[DFT-PBEsol] Fe₂Co₂Ni₃Pd₃ (space group #7), 2 + 2 superlattice: theoretical density = 10.05 g/cc, mean nearest-neighbour distance = 2.473 Å, unit-cell parameter a = 10.58 Å, b-axis length = 5.145 Å, unit cell dimension c = 4.442 Å, conventional-cell β = 97.68 °
[r2SCAN+rVV10] Ag₃Al (space group #59): cell volume per atom = 16 A^3/atom
[DFT-PBEsol] Cu₂C₂N₂SeS (space group #6), 3 + 3 superlattice: formation enthalpy = 0.2 eV per atom
[MACE-MPA-0 (machine-learned potential)] CaCdSi2O6 (space group P4/mmm), 2 + 2 superlattice: formation enthalpy = -2.4 eV per atom